monoclinic Al2Mo3Hf2Ta (C2, monoclinic), constrained to the TaNb2Mo3Al2 lattice by optB88-vdW -> density of states N(E) averaged over approximately EF ± 0.2 eV 1.056 states/eV per atom
tetragonal ZnNi2TiLa (I-4m2, tetragonal) by r2SCAN+rVV10 -> density of states N(E) averaged over approximately EF ± 0.2 eV 1.106 states/eV per atom
orthorhombic AgAu3 (Cmmm, orthorhombic) by MS-PBEl -> density of states N(E) averaged over approximately EF ± 0.2 eV 0.299 states/eV per atom, mean Fermi velocity ⟨vF⟩ 11.64 10⁵ m/s
orthorhombic CuPt3Mo4 (Cmm2, orthorhombic), constrained to the Mo4Pt3Ag lattice by vdW-DF-cx -> density of states N(E) averaged over approximately EF ± 0.2 eV 0.684 states/eV per atom
tetragonal AgAlBaGe2 (I-4m2, tetragonal) by HISS+SOC -> density of states N(E) averaged over approximately EF ± 0.2 eV 0.155 states/eV per atom
hexagonal SnPtLa (P-6m2, hexagonal), (11-20) biaxial strain, ε∥ = -3.6%, ε⊥ = 0 by HSEsol -> density of states N(E) averaged over approximately EF ± 0.2 eV 0.317 states/eV per atom, mean Fermi velocity ⟨vF⟩ 6.086 10⁵ m/s, E_strained − E_unstrained 42.75 meV/atom, half-trace of the in-plane stress tensor (compression negative) -8.763 GPa
tetragonal RhAl (I41/amd, tetragonal) by HISS -> density of states N(E) averaged over approximately EF ± 0.2 eV 0.641 states/eV per atom, mean Fermi velocity ⟨vF⟩ 5.160 10⁵ m/s
orthorhombic Nb2TiC2 (Immm, orthorhombic) by MS1 -> density of states N(E) averaged over approximately EF ± 0.2 eV 0.445 states/eV per atom
delafossite CoPdO2 (R-3m, rhombohedral), -1.6% biaxial strain parallel to (10-10) by OFR2 -> density of states N(E) averaged over approximately EF ± 0.2 eV 0.131 states/eV per atom
hexagonal SnTa4C2As (P-6m2, hexagonal) by SCAN -> density of states N(E) averaged over approximately EF ± 0.2 eV 0.370 states/eV per atom
orthorhombic Au5Nb (Cmmm, orthorhombic) by r²SCAN (remark: doubtful: the average over energy may be far from the value at the Fermi level itself, and can even change the other way) -> density of states N(E) averaged over approximately EF ± 0.2 eV 0.788 states/eV per atom
orthorhombic Ru2Ti (Cmmm, orthorhombic) by rSCAN -> density of states N(E) averaged over approximately EF ± 0.2 eV 1.125 states/eV per atom